TaCoAl5 (P4/mmm); DFT-HSE06; N(E) within ~0.4 eV of EF: 0.360 states/eV per atom